[r2SCAN meta-GGA] orthorhombic Ca₂NiIrN₂ [Pmmm, #47]: V/N = 15.6 A^3/atom
[r2SCAN meta-GGA] LaTa2Ir2 [I4/mmm]: La 5d electron count per atom (filled states) = 2.2, mean energy of the filled lanthanum 5d states measured from the Fermi level = -2.41 eV, La 4f electron count per atom (filled states) = 0.2, mean energy of the filled lanthanum 4f states measured from the Fermi level = -2.03 eV, Ta 5d electron count per atom (filled states) = 3.9, mean energy of the filled tantalum 5d states measured from the Fermi level = -3.01 eV
[r2SCAN meta-GGA] monoclinic Pd₂Pt₄Bi [C2/m, #12]: C11 = 283 GPa, C12 = 183 GPa, C13 = 146 GPa, C22 = 233 GPa, C23 = 166 GPa, C33 = 212 GPa
[r²SCAN+rVV10] HfTeSe4 [C2/m]: CBM effective mass = 0.20 m0